Calculated properties

1. Ti2MoIr in Fm-3m, cubic: r2SCAN meta-GGA magnetic moment 0.0 μB per atom
2. TlI in Cmcm: rev-vdW-DF2 magnetic moment 0.0 μB per atom
3. ZrSiSe in P4/nmm: r2SCAN meta-GGA magnetic moment 0.0 μB per atom
4. Na3VO4 in R3c: r2SCAN meta-GGA magnetic moment 0.0 μB per atom
5. cubic ZnS: HSE06 hybrid DFT magnetic moment 0.0 μB per atom
6. RbCuSe in I41/amd: r²SCAN+rVV10 magnetic moment 0.0 μB per atom
7. CsRu2B2 in I4/mmm: r2SCAN meta-GGA (remark: the magnetic order is undecided) magnetic moment 0.1 μB per atom
8. Cd2SCl2 in P3m1: r²SCAN+D4 magnetic moment 0.0 μB per atom
9. CuHS in P21: r²SCAN+D4 magnetic moment 0.0 μB per atom
10. Tl3BaInI6 in I4mm: r2SCAN meta-GGA magnetic moment 0.0 μB per atom
11. Sr2RhPtH6 in Fm-3m, cubic: DFT (PBEsol) magnetic moment 0.0 μB per atom
12. Mo3Te2O15 in Cc, monoclinic: r2SCAN meta-GGA magnetic moment 0.0 μB per atom
13. AsO2 in C2/c, monoclinic: r2SCAN meta-GGA magnetic moment 0.0 μB per atom
14. HoAgSiO4 in Pnma: r2SCAN meta-GGA (remark: 4f moments left out) magnetic moment 0.0 μB per atom
15. K2ZnGeS4 in P42/nnm: r²SCAN+rVV10 magnetic moment 0.0 μB per atom
16. Au2GaAl3 in R3m: r2SCAN meta-GGA magnetic moment 0.0 μB per atom
17. tetragonal LiYO2 in I41/amd, tetragonal: DFT (PBEsol) magnetic moment 0.0 μB per atom
18. Ca3C3S in P21, monoclinic: r2SCAN meta-GGA magnetic moment 0.0 μB per atom
19. TaBeB in P63/mmc: r2SCAN meta-GGA magnetic moment 0.0 μB per atom
20. Li4In2H in Cmmm, orthorhombic: r²SCAN+rVV10 magnetic moment 0.0 μB per atom
21. BaThTe2 in P63/mmc, hexagonal: r2SCAN meta-GGA magnetic moment 0.0 μB per atom
22. ordered ZrI1.5Cl0.5 in Pmn21, orthorhombic: r²SCAN+rVV10 magnetic moment 0.0 μB per atom
23. TiGaPo in P4/nmm, tetragonal: r²SCAN+rVV10 (remark: the magnetic order is undecided) magnetic moment 0.0 μB per atom
24. CdBe(SCN)4 in P21, monoclinic: r2SCAN meta-GGA magnetic moment 0.0 μB per atom
25. BaNiIn2 in Cmcm: r2SCAN meta-GGA magnetic moment 0.0 μB per atom
26. YbSnSb in Cmcm, orthorhombic: BEEF-vdW magnetic moment 0.0 μB per atom
27. AcIF2 in R-3m, rhombohedral: DFT (PBEsol) magnetic moment 0.0 μB per atom
28. ordered Ba0.5Sr0.5 in Pm-3m, cubic: r2SCAN meta-GGA magnetic moment 0.0 μB per atom
29. SrCdTl2 in P4/mmm, tetragonal: DFT (PBEsol) magnetic moment 0.0 μB per atom
30. BaB4O7 in R-3, rhombohedral: r²SCAN+rVV10 magnetic moment 0.0 μB per atom
31. ThSbTe in P4/nmm, tetragonal: rev-vdW-DF2 magnetic moment 0.0 μB per atom
32. Ti4MoC5 in R-3m, rhombohedral: r2SCAN meta-GGA magnetic moment 0.0 μB per atom